DFT results

With r2SCAN+rVV10, we obtain for a top Hf atom (originally bonded to 6 F; already out on the surface, 6.3 Å from its lattice site) carrying 1 NMe3 on fluorinated monoclinic HfO2(-111), with 18.3 F per nm² (in a rebuilt form of the surface, 1.31 nm² cell) (remark: the surface has many rebuilt forms, and lower ones may exist; the surface is metastable, as it has a lower form) a Bader atomic charge of Hf of 2.84 e, a net Bader charge of all ligands of 0.17 e, an outward atomic displacement of Hf of -0.12 angstrom, a smallest bond length linking the hafnium atom to the surface of 2.06 angstrom and a number of bonds anchoring the hafnium atom to the surface that remain of 3.
With HSE06 (partly with r2SCAN force constants) + T-matrix and Boltzmann transport, we obtain for B substituting for O (B_O) in rock-salt magnesium oxide (charge-neutral, N↑ − N↓ = 3) (remark: the same calculation in r2SCAN missed its lab check; leaves out scattering by the defect's spin or reorientation) a critical defect density n_c for a 10% loss of lattice thermal conductivity (LTC) at 300 K of 6.2e+19 cm⁻³.